According to LDA, full-Heusler NbFe2Al (Fm-3m) (-1% biaxial strain in the (110) plane) has a strain energy of 3.864 meV atom⁻¹ and an average in-plane stress (σxx + σyy)/2 (tensile > 0) of -4.978 GPa.
According to r2SCAN+D3(BJ), hexagonal KAgF₂ (P6₃/mmc) (under biaxial strain of -1.5% in the (11-20) plane) has a strain energy of 1.249 meV atom⁻¹ and an average in-plane stress (σxx + σyy)/2 (tensile > 0) of -0.820 GPa.